Calculated properties

Ag2MgSnTe4 [I-42m, no. 121] by first-order quasi-harmonic phonons in HSE06 (with r2SCAN's k-mesh correction) → vibrationally corrected HSE06 volume V at T = 300 K 34.04 Å³ per atom, degree of cancellation of the positive part of the thermal expansion by negative-γ phonon modes at 300 K with the HSE06 hybrid functional 33 %